Q: What does r²SCAN give for Mn impurity in NbN (P-6m2) (rich limits from the elemental reference phases or the onset of spontaneous vacancy formation, neglecting secondary compound phases) (remark: this method missed its lab check; this route is in doubt)?
A: The Q (V_N mechanism, equilibrium, Nb-rich, from the most stable site) is 7.85 eV and the equilibrium activation energy for diffusion by the N vacancy mechanism, relative to its most stable site (N-rich limit) is 15.82 eV.